Computed values

| Formula | Space group | System | Functional | Remark | Result |
|---|---|---|---|---|---|
| tungsten (W) | Im$\bar{3}$m | Au substituting for W at the (112) coherent twin boundary | PBEsol on r2SCAN geometries | not checked against measurements | ΔE$_{seg}$ (site adjacent to the fault plane, nearest position, negative = segregation favored) -0.462 eV; segregation energy at the lowest-energy site near the fault (negative = bound) -0.726 eV |
| substitutional Si on the Se site in freestanding InSe monolayer | - | - | rev-vdW-DF2 | such values missed their lab check | trap level E$_t$ − E$_v$ (0/−1) 1.45 eV; trap depth E$_c$ − E$_t$ (0/−1) 0.02 eV; ε(0/-1) vs. vacuum -4.71 eV; trap level E$_t$ − E$_v$ (−1/−2) 2.08 eV; trap depth E$_c$ − E$_t$ (−1/−2) -0.62 eV; ε(-1/-2) vs. vacuum -4.08 eV |
| free pair of neutral fluorine and tellurium atoms | - | lowest electronic state found, head-on collision, by centre-of-mass energy | scalar-relativistic ωB97M-V | not checked against measurements | minimum approach distance at an energy of 1000 eV 0.4872 angstrom; minimum approach distance at an energy of 3000 eV 0.3194 angstrom |
| an O vacancy near the interface of amorphous SiO2 on amorphous InGaZnO4 (model 2) | - | 3.2 Å into the amorphous InGaZnO4 from interface 1, total charge +2, reaction: H in the O vacancy + H on a nearby anion → the vacancy + H2 | r2SCAN | one path at one site in one model; the products have a lower arrangement; the end differs between HSE06 and r2SCAN; only H's modes are counted, with one too many at the saddle; not checked against measurements | vibrational zero-point term in the forward activation barrier for ¹H -0.132 eV; zero-point energy contribution to the forward reaction barrier for deuterium -0.093 eV; ZPVE correction to the reverse reaction barrier with H 0.012 eV; change in reverse barrier height due to zero-point energy, D case 0.008 eV; reaction ZPE change, products minus reactants, with ¹H -0.143 eV; ZPE correction to the reaction energy (D) -0.101 eV |
| amorphous TiO2 with 4.1 OH per nm² | - | reaction O-H* + Ru(tmm)(CO)3 → O-Ru(CO)3(tmm·H)* (Ru(tmm)(CO)3 = tricarbonyl(trimethylenemethane)ruthenium) at a full inhibitor layer of 3-hexyne (bound by hexyne + H* → C6H11*; 2.7 per nm²), 1.46 nm² cell | rev-vdW-DF2//r2SCAN+rVV10 | not checked against measurements; one patch of a glass that a learned potential made | saddle-point energy relative to the isolated reactants 1.68 eV; ΔE‡ (from the adsorbed state) 2.07 eV; increase in TS energy caused by the inhibitor, relative to the uninhibited surface, each at its best site 1.33 eV; reaction energy with the products still adsorbed, referenced to the separated reactants 0.70 eV |
| hydroxylated m-ZrO$_2$($\bar{1}$11) at a bridging OH coverage of 4.5 nm⁻² | - | C atom (in C4H10O3P; bonded to 2 H and 2 C; one of 2 alike) of reacted BuPO3H2 (split into C4H10O3P (on Zr) and H (on O)), coverage 0.75 per nm² | HSE06 ΔSCF on r2SCAN+rVV10 geometries | not checked against measurements; other products may be lower | core-level C 1s binding-energy shift (relative to C bonded to 2 H and 2 C in gaseous BuPO3H2, 1.52 and 1.52 Å from its heavy neighbours) -0.77 eV |
| α-cristobalite SiO$_2$(101) (Si-H coverage 4.9 nm⁻²) | - | reaction Si-H* + MoOCl4 → Si-Cl* + MoHOCl3, 1.63 nm² cell, gas at 10 Pa | transition-state theory on rev-vdW-DF2//r2SCAN+rVV10 | this method missed its lab check on sticking probabilities | log10 of the site-normalised net rate (s⁻¹) at 150 °C, parallel reactions not considered -9.6; log10 of the site-normalised net rate (s⁻¹) at 250 °C, parallel reactions not considered -7.9; log10 of the site-normalised net rate (s⁻¹) at 350 °C, parallel reactions not considered -6.7; log10 of the site-normalised net rate (s⁻¹) at 450 °C, parallel reactions not considered -5.8 |
| the gas-phase dissociative electron attachment e⁻ + HfOCl2 → HfCl2⁻ + O | - | - | r2SCAN-D4//ωB97X-D3(BJ) | not checked against measurements | thermochemical threshold at 0 K 6.21 eV |
| Ta diffusion along the Σ5(310)[001] STGB in fcc Cu | - | - | RPBE | the same calculation in r2SCAN missed its lab check | substitutional tantalum energy relative to the most stable tantalum state there 0.00 eV; E(Ta_Cu + V_Cu pair) − E(most stable Ta state there) 0.60 eV; energy of the Ta interstitial/interstitialcy relative to the lowest-energy Ta configuration there 0.31 eV |
| SnS-type SnSe monolayer | - | at -2% biaxial strain, relaxed from a polar start | HSE06 on r2SCAN+rVV10 geometries | not checked against measurements | 2D polarisation P$_∥$ parallel to the layer 278 pC/m; Z$_{eff}$ per metal atom over its polar displacement 5.2 e |
| Si(OH)$_2$F-H + HO$_2$⁻ reaction (Si–H oxidation in water) | - | 3 further explicit waters, etchant at 1 mol/L, multistep oxidation | DLPNO-CCSD(T)/CBS//B3LYP-D4 plus ωB97M-V/SMD solvation | this method missed its lab check | Gibbs free energy of the reactant complex relative to the separated reactants at 25 °C -24.4 kJ mol⁻¹; activation free energy from the separated reactants to the first transition state (Si–O bond formation) at 25 °C 13.7 kJ mol⁻¹; ΔG(INT) vs. separated reactants (adduct, 25 °C) -24.5 kJ mol⁻¹; ΔG‡ of TS2 measured from the separated reactants at 25 °C (H–O formation with Si–H and O–O scission) 35.2 kJ mol⁻¹; Gibbs free energy of the product complex relative to the separated reactants at 25 °C -476.2 kJ mol⁻¹ |
| amorphous HfO2 with 6.7 OH per nm² | - | reaction O-H* + HfCp2Me2 → O-Hf(C5H5)2Me* + CH4 (HfCp2Me2 = bis(cyclopentadienyl)dimethylhafnium) at a full inhibitor layer of (dimethylamino)trimethylsilane (bound by SiMe3(NMe2) + H* → SiC3H9* + C2H7N; 2.5 per nm²), less one molecule per cell,, 1.19 nm² cell | optB88-vdW//r2SCAN+rVV10 | not checked against measurements; one patch of a glass that a learned potential made | saddle-point energy relative to the isolated reactants -0.03 eV; ΔE‡ (from the adsorbed state) 1.25 eV; increase in TS energy caused by the inhibitor, relative to the uninhibited surface, each at its best site 0.43 eV; reaction energy with the products still adsorbed, referenced to the separated reactants -1.84 eV; ΔE, separated reactants → separated products -2.14 eV |
| amorphous InGaZnO$_4$ cooled from the melt at 270 K/ps | - | O atom (bonded to 2 In and 2 Zn at 2.00 to 2.18 Å), defect-free, quenched sample 5 | HSE06 on r2SCAN geometries | such values missed their lab check; a learned potential made the glass | nuclear quadrupole coupling constant C_Q of ¹⁷O 1.82 MHz |
| adsorbate-free Pt(111) | - | one impact of a neutral 6.8 eV Xe atom, incident at 45° from the normal, on a line that passes 1.09 Å from Pt at the top and 1.00 Å from Pt at the top, slab at 0 K, at the moment of the greatest force on the projectile | PBEsol on r2SCAN geometries | not checked against measurements; one trajectory, not a mean | potential energy relative to the slab at rest and the projectile at infinity 2.56 eV |
| dissociative electron capture by gaseous AlF$_3$(CO) to give AlF$_2$(CO) + F⁻ | - | - | ωB97M-V//ωB97X-D3(BJ) | not checked against measurements | thermochemical threshold at 0 K 3.56 eV |
| clean α-Al$_2$O$_3$(0001) surface | - | ordered monolayer of the sulfonic acid C4H10O3S (R-SO3H → RSO3* + H*, R = butyl, H* on a surface anion), 2.56 molecules per nm², 1 per cell | rev-vdW-DF2 | this kind of calculation missed its lab check; such changes were mostly too negative | work function change upon coating (vacuum level shift, no band bending) 0.09 eV |
| SiH$_3$OC(CH$_3$)(CHC(CH$_3$)(O)) on the Si-termination of NiSi$_2$(111) | - | - | r2SCAN+rVV10//rev-vdW-DF2 | the same calculation in rev-vdW-DF2 missed its lab check; a lower, chelated state may have been missed | E$_{ads}$ (negative if bound) -1.96 eV; E$_f$ (vs. CH$_4$(g), H$_2$O(g), SiH$_4$(g), H$_2$(g)) 3.87 eV |
| MnP-type NiSi(010) / 15.8 O atoms nm⁻² / MnP-type NiSi(010) | - | listed from the bottom up, close-packed rows parallel | r2SCAN | an idealized interface; a lower structure may exist | Bader charge of interlayer O, averaged over atoms -1.69 e; minimum O-Si distance 1.59 angstrom; minimum O-Ni distance 2.97 angstrom |
| free pair of neutral silver and cesium atoms | - | lowest electronic state found, spin-unrestricted | scalar-relativistic r2SCAN | - | net number of unpaired electrons at 0.9 Å 0.00; net number of unpaired electrons at 1 Å 0.00; net number of unpaired electrons at 1.1 Å 0.00; net number of unpaired electrons at 1.2 Å 0.00; net number of unpaired electrons at 1.3 Å 0.00; net number of unpaired electrons at 1.4 Å 0.00 |
| elementary step CCHCCHCHCHCO* + * → CHCHCHCCHC* + CO* on Rh(111) | - | - | rev-vdW-DF2 | - | carbon–carbon distance in the transition structure (bond being broken) 1.81 angstrom; imaginary frequency of the transition state (magnitude, rigid slab) 416 1/cm; net QTAIM charge on the adsorbate in the transition state -0.75 e; ZPE(TS) − ZPE(reactant state) -0.09 eV |
| elementary step CH$_3$CH(CH$_3$)OH* + * → CH$_3$C(CH$_3$)OH* + H* on Ir(111) | - | - | rev-vdW-DF2 | this method missed its lab check | barrier height from the adsorbed reactant to the transition state 0.80 eV; E$_a$,app (from the gas-phase reactant) -0.06 eV |
| thermal ALD of Mo on Mo(110) from Mo(acac)3, then HCOOH | - | doses: 10 Pa for 2 s then 100 Pa for 10 s, with 5 s purges, acac: acetylacetonate | a mean-field microkinetic model on r2SCAN+rVV10//rev-vdW-DF2 (worse than guessing on published processes) | this model missed its lab check; the precursor already loosens a ligand as it lands; the model has no sink for the precursor's carbon, so any that stays limits growth; saturation is unsure, as dense layers rebuild the surface; no growth of Mo, with solid MoO2 favoured; that may be false, as this functional puts deposition too far uphill | net areal density of Mo atoms added per cycle at 100 °C 0.00 atoms/nm² |
| freestanding (001)-oriented Hf$_{0.5}$Zr$_{0.5}$O$_2$ thin film 6 cation layers thick, cut from the ferroelectric orthorhombic Pca2_1 phase | - | polar axis c, Hf and Zr in alternate planes, with 1 × (O²⁻ added on the positive face and O²⁻ taken off on the negative face) per 26 Å² cell, faces named by its polarization as cut | LDA on r2SCAN+rVV10 geometries | not checked against measurements | energy of the parent bulk crystal relative to the bulk monoclinic (P21/c) phase 43.9 meV per cation |
| 3-layer stack of WSi2N4 in AbBcBbA BcCaCcB AbBcBbA stacking | - | sites lettered from the bottom, anions in capitals | LDA | not checked against measurements | lattice constant set equal to that of the freestanding monolayer 2.885 angstrom; dipole potential step (upper vacuum relative to lower vacuum) 0.0 mV; out-of-plane 2D polarization (positive upward) 0.000 pC/m |
| reaction Ru(acac)* → Ru* + acac* on Ru(10-11) | - | acac: acetylacetonate | harmonic transition-state theory on RPBE//rev-vdW-DF2 | close to its periodic image, so may depend on the cell's size; the barrier may be too low, as DFT didn't follow the whole path | log10 k$_{fwd}$ (s⁻¹) at 200 °C 3.3; log10 k$_{fwd}$ (s⁻¹) at 300 °C 4.8; log10 k$_{fwd}$ (s⁻¹) at 400 °C 5.9 |
| 4H-SiC | P63mc | B on Si's site next to N on C's site, 4H polytype, charge 0, C3v symmetry, atom: the defect's N, with 3 Si as neighbours | r2SCAN | - | largest eigenvalue of the on-site force-constant matrix (all other atoms held fixed) 26.1 eV/Å²; self-force constant along the middle principal axis with the rest of the lattice frozen 25.8 eV/Å²; on-site IFC (softest axis, other atoms fixed) 10.9 eV/Å² |
| Ge(SiH$_3$)F$_2$-H + OH⁻ (aqueous Ge-H cleavage, SiGe cluster model) | - | 3 further explicit waters, etchant at 1 mol/L, associative path | DLPNO-CCSD(T)/CBS//B3LYP-D4 plus ωB97M-V/SMD solvation | this method missed its lab check | free energy of intermediate 1 (adduct) at 25 °C with respect to the separated reactants -43.8 kJ mol⁻¹; Gibbs free energy of the second intermediate (bond cleaved, new group on the central atom) relative to the separated reactants at 25 °C 88.2 kJ mol⁻¹; ΔG(TS3, H transfer) vs. separated reactants at 25 °C 85.3 kJ mol⁻¹; Gibbs free energy of the product complex relative to the separated reactants at 25 °C -67.4 kJ mol⁻¹ |
| MoCl5 adsorbed on hydroxylated wurtzite ZnO(10-10), with 3.0 terminal OH, 3.0 bridging OH and 3.0 H2O per nm² | - | coverage 0.75 per nm², intact | r2SCAN+rVV10 | not checked against measurements; at best metastable, as a reacted form is lower in r2SCAN+rVV10; a bond of the surface opens | adsorption energy E$_{ads}$ (negative = exothermic) -2.90 eV |
| a-InZnO (In:Zn = 1:1) | - | O atom (bonded to 3 In and 1 Zn; 3.65 Å from the defect) at interstitial H (charge -1; as a hydroxyl; nearest metals Zn at 2.3 Å, In at 2.5 Å, In at 2.6 Å, In at 2.8 Å and In at 2.8 Å) | r2SCAN | not checked against measurements; a learned potential made the glass; metals trap two of the electrons, and in HSE06 such forms are almost never as stable as charge +1; includes a lasting rearrangement of the glass; without the cell's charged background, about 0.2 eV higher per unit of positive charge; with the core hole its sign may differ | initial-state contribution to the O 1s binding energy shift from the average over O atoms in the defect-free film -0.01 eV; initial-state O 1s core-level shift (CLS) from the same atom's binding energy in the pristine structure -0.16 eV |
| the reaction HfNF* → HfF* + N* on Hf/N-terminated HfN(100) | - | - | harmonic transition-state theory on RPBE//rev-vdW-DF2 | the program warned about an electronic state; the saddle has no imaginary mode on a rigid slab | log10 k$_b$ (s⁻¹ per site, unit coverages) at 300 °C 9.2 |
| gas-phase conversion of NiCl$_2$ to Ni(SiH$_3$)Cl via silylation by Si$_2$H$_6$ with release of SiH$_3$Cl | - | - | r2SCAN-D4//ωB97X-D3(BJ) (ωB97X-V for some structures) | not checked against measurements; the saddle lies below the separated products | TS enthalpy relative to isolated reactants (triplet surface, T = 298 K) 16.8 kJ mol⁻¹ |
| the aqueous conversion of [Cu(C2H4N4)(OH)(H2O)3]⁺ (square pyramidal, doublet, ligand bound by 1 ring N, protonated at ring N) to [Cu(C2H3N4)(H2O)4]⁺ (square pyramidal, doublet, ligand bound by 1 ring N) | - | balanced by liquid water; ligand, in any protonation state: 3-amino-1,2,4-triazole | r2SCAN-D4/SMD//B3LYP-D4 with no outer waters | not checked against measurements | ΔG° at 25 °C 12.9 kJ mol⁻¹ |